DFT results

Within r2SCAN+rVV10, Ti(0001) on GeAsSe(001) (remark: this method failed a lab check: work of separation) is found to have a W$_{sep}$ of 2.42 J m⁻².
Bi(0001) on HfO2(100) (polar orthorhombic hafnia structure) was studied in r2SCAN+rVV10 (remark: this method failed a lab check: a work of adhesion's change between two substrates), where its W$_{sep}$ equals 0.410 J m⁻², its adhesion work (no more than twice the surface energy of the metal) equals 0.407 J m⁻² and its Young's contact angle equals 72.0 deg.
Within r2SCAN+rVV10, NbB$_2$(0001) on SrTa$_2$O$_6$(100) (remark: this method failed a lab check: work of separation) is found to have a W$_{sep}$ of 1.75 J m⁻².
Within r2SCAN+rVV10, VP(10$\bar{1}$0) on YMg(100) is found to have a W$_{sep}$ of 2.68 J m⁻², a shortest nearest-neighbour distance across the interface of 2.63 Å and a work function of VP minus that of YMg of 1.92 eV.
R3c BiFeO3(11-20) on R-3c PrAlO3(10-14) was studied in r2SCAN+rVV10, where its W$_{sep}$ equals 2.99 J m⁻², its shortest nearest-neighbour distance across the interface equals 1.88 Å and its interfacial dipole energy equals 0.0739 eV.
Within r2SCAN+rVV10, Bi$_2$Se$_3$O$_{10}$(100) on BeS(100) is found to have a W$_{sep}$ of 0.811 J m⁻², a shortest nearest-neighbour distance across the interface of 1.54 Å and an interfacial dipole energy of 0.409 eV.
Within r2SCAN+rVV10, I-42d AgInSe2(101) on P-4m2 InGaSb2(100) [zincblende (110)] is found to have a W$_{sep}$ of 0.608 J m⁻², a shortest nearest-neighbour distance across the interface of 2.62 Å and an interfacial dipole energy of 0.612 eV.
Within r2SCAN+rVV10, Lu(0001) on BeP$_2$(11$\bar{1}$) (remark: this method failed a lab check: work of separation) is found to have a W$_{sep}$ of 2.76 J m⁻².
Within r2SCAN+rVV10, RbLuSe$_2$(0001) on rhombohedral Al$_2$O$_3$(0001) is found to have a W$_{sep}$ of 0.472 J m⁻², a shortest nearest-neighbour distance across the interface of 2.72 Å and an interfacial dipole energy of -1.38 eV.
Within r2SCAN+rVV10, Ag$_2$F(01$\bar{1}$1) on TmIn$_3$(110) is found to have a W$_{sep}$ of 2.71 J m⁻², a shortest nearest-neighbour distance across the interface of 2.06 Å and a work function of Ag$_2$F minus that of TmIn$_3$ of 1.15 eV.
Within r2SCAN+rVV10, Pbcn AlTaO4(010) on F-43m InAs(110) is found to have a W$_{sep}$ of 0.394 J m⁻², a shortest nearest-neighbour distance across the interface of 2.41 Å and an interfacial dipole energy of 0.114 eV.
Within r2SCAN+rVV10, P63/mmc Mg(0001) on P6/mmm YCo5(0001) is found to have a W$_{sep}$ of 2.92 J m⁻², a shortest nearest-neighbour distance across the interface of 2.60 Å and a work function of Mg minus that of YCo$_5$ of -0.618 eV.